| Compound | System | Functional | Remark | Infrared intensity (per cell, field normal to the surface) [km/mol] |
|---|---|---|---|---|
| α-cristobalite SiO2(101) surface with 4.9 single silanol groups per nm² | band of the umbrella of CH3 bonded to Si (3 modes per cell) at the reacting site before the step O-SiMe3* + MgCp2 → O-Mg(C5H5)* + Si(C5H5)Me3 (earlier: SiMe3(NMe2) binds at O-H and loses NMe2 as HNMe2), 1.6 nm² surface cell | GGA-PBEsol | not checked against measurements | 19 |
| Si(110) covered with hydrogen except at the reacting site | band of the umbrella of GeH3 bonded to Ge (one mode per cell) at the reacting site after the step GeH4(g) → GeH3* + H* (at two bonded surface atoms (bare Ge and bare Ge)), 1.3 nm² surface cell | GGA-PBEsol | not checked against measurements; the product may have lower forms | 75 |
| pristine Ru(0001) | band of the Ta-Cl stretch of Cl bonded to Ta (one mode per cell) at the reacting site after the step TaCl5 → TaCl4* + Cl*, 1.0 nm² surface cell | r2SCAN+rVV10 | not checked against measurements; the product may have lower forms | 18 |
| β-Si3N4(0001) with NH2 and NH coverages of 6.0 and 6.0 nm⁻² | band of the rock of CH2 bonded to two C (the higher in wavenumber of 2 such; one mode per cell) at the reacting site after the step Ru(chd)(CO)3 → Ru(chd)(CO)2* + CO (chd = 1,3-cyclohexadiene), 1.5 nm² surface cell | rev-vdW-DF2 | not checked against measurements; the product may have lower forms | 0.0 |
| amorphous InGaZnO4 slab bearing 6.9 OH per square nanometer of surface | band of the Ga-O stretch of O bonded to Ga and W (mixed with the W-O stretch of O bonded to Ga and W; one mode per cell) at the reacting site after the step O-WF5* + H2O → O-WF4(OH)* + HF (earlier: WF6 binds at O-H and loses F as HF), 1.2 nm² surface cell | r2SCAN+rVV10 | not checked against measurements; one small patch, and a learned potential made the glass; the product may have lower forms; less sure, as it couples to atoms that were held | 14 |